Calculations on a F substitutional on B (F<sub>B</sub>) in V<sub>3</sub>B<sub>2</sub> in No. 127 (1 of 12 replaced) with HSE06 yield a ΔE<sub>sub</sub> of 1.61 eV. With r2SCAN, we obtain for Al substituting for Ga in Zr2PdNiCu2Ga2 in P-4m2 (1 in 8) a ΔE<sub>sub</sub> of -0.29 eV. With OFR2, we obtain for Ca substituting for Mg in MgW2O6 in Pmn21 (1 in 4) (remark: doubtful: it includes the strain energy of another functional's geometry) a ΔE<sub>sub</sub> of -1.68 eV. Calculations on S substituting for N in Sc4InGaN2 in P-6m2 (1 in 8) with r2SCAN+SOC yield a ΔE<sub>sub</sub> of 0.71 eV. Calculations on Au substituting for Cd (next to 2 S and 2 Se) in Cd3ZnS3Se in Amm2 (1 in 12) with HSE06 yield a ΔE<sub>sub</sub> of 2.37 eV. With HSE06, we obtain for a Zn substitutional on Fe (Zn<sub>Fe</sub>) (site 2 of 3) in Fe<sub>3</sub>Co in No. 12 (1 of 24 replaced) (remark: doubtful: it includes the strain energy of another functional's geometry) a ΔE<sub>sub</sub> of 0.70 eV. With HSE06, we obtain for Bi on the Se site (Bi(Se)) (site 2 of 2) in trigonal Pb3SSeTe in P3m1 (1-in-6 replacement) (remark: doubtful: it includes the strain energy of another functional's geometry) a ΔE<sub>sub</sub> of 2.31 eV. Calculations on a La substitutional on Sr (La<sub>Sr</sub>) in SrZn<sub>2</sub>Al<sub>6</sub> in No. 123 (1 of 4 replaced) with optB86b-vdW (remark: doubtful: it includes the strain energy of another functional's geometry) yield a ΔE<sub>sub</sub> of -0.52 eV.